At the r2SCAN+rVV10//rev-vdW-DF2 level, the CCHCO adsorbate on Ir(211) (remark: the same calculation in rev-vdW-DF2 missed its lab check) shows an E_form (ref. CH4(g), H2O(g), H2(g)) of 3.42 eV.